Simulation summary

formula & system & functional & remark & ground-state Bader charge of In [e] & In Bader charge (core-hole state, incl. hole charge) [e] & highest minus lowest initial-state In 3d5/2 core-level shift (CLS) among like atoms [eV] \\
\hline
In2O3(111) (bixbyite, fluorinated, F coverage 10.1 nm⁻²) & surface In atom (bonded to 2 F and 4 O; 2.1 Å below the surface's top heavy atom; one of 7 alike) & r²SCAN on r²SCAN+rVV10 geometries & one of several forms of this termination & 2.03 & 2.48 & 0.61 \\